Simulation summary

formula  space group  case  functional  remark  directionally averaged hole effective mass (harmonic mean) [m_0]
ordered ZnS₀.₅Se₀.₅  Cm, No. 8  -1% strain applied along the [100] axis  DFT-LDA  -  0.333
Bi₂S₃  P31c, No. 159  under biaxial strain of +1.6% in the (0001) plane  DFT-LDA  doubtful  1.326